Calculated properties

fluorinated anatase TiO2(101), with 5.2 terminal F and 5.2 bridging F per nm², etch step *TiF2 + *O + HF(g) + H2O(g) → *TiF2-F + *O-H + H2O(g), where F is shared with Ti (HF splitting its H-F bond over TiF2 and O, with H2O as the proton's relay), 1.16 nm² cell
functional: r²SCAN+rVV10
remark: the saddle covers only a later part of the step
Ti-F distance at the transition state (a bond that the reaction forms): 1.99 Å
O-H distance at the transition state (a bond that the reaction forms, shorter of two): 0.98 Å
O-H distance at the transition state (a bond that the reaction forms, longer of two): 1.51 Å
F-H distance at the transition state (a bond that the reaction breaks): 3.56 Å
O-H distance at the transition state (a bond that the reaction breaks): 1.05 Å
lower bound on the transition state's imaginary frequency: 66 cm-1